Calculated properties

hexagonal AlTi₂C (P6₃/mmc, hexagonal), substitutional Hf on the Ti site | DFT-r2SCAN | q_Bader(Hf) 1.51 e | atomic magnetic moment of hafnium 0 μB | relaxation volume ΔV_rel 5.9 Å3 | nearest Hf–C separation 2.20 Å
hydroxylated (-111) face of monoclinic-phase HfO₂ bearing 2.3 terminal and 2.3 bridging OH groups per square nanometer, surface Hf atom (bonded to 6 O, and to O of the adsorbate; 1.8 Å below the adsorbate-free surface's top heavy atom; one of 2 alike) beside the adsorbed product of the step O-Hf(OtBu)3* + H2O → O-Hf(OH)(OtBu)2* + tBuOH (earlier: Hf(OtBu)4 binds at O-H and loses OtBu as tBuOH), at a coverage of 0.76/nm² | r2SCAN on r2SCAN+rVV10 geometries (remark: the product may have lower forms) | atoms-in-molecules (AIM) charge on Hf in the ground state 2.67 e | final-state Bader charge of Hf, including the core-hole charge 2.81 e
zircon-type HfSiO₄, substitutional N on the O site complexed with an O vacancy, charge +3, atom: Hf with 6 O at 2.02 to 2.31 Å and 1 N at 2.34 Å, 2.3 Å from the defect | DFT-r2SCAN | QTAIM atomic charge of Hf in the ground state 2.71 e | Bader charge difference Δq of Hf (defective minus pristine crystal) -0.03 e
TiN(111), with a full layer of O in the places of the next N, and H on one O in three, Hf atom (in C11H24HfN3, which has no bond to the surface; bonded to 3 N and 5 C) of reacted HfCp(NMe2)3 (turned into C11H24HfN3 (with H from the slab, with no bond to the surface)), coverage 0.62 per nm² | r2SCAN on r2SCAN+rVV10 geometries (remark: an idealized termination; other products may be lower; a charge-transfer final state, so the main line may lie higher) | final-state Bader charge of Hf, including the core-hole charge 2.04 e | Bader electrons gained by the adsorbate upon core-hole creation (overestimates the charge transfer) 1.00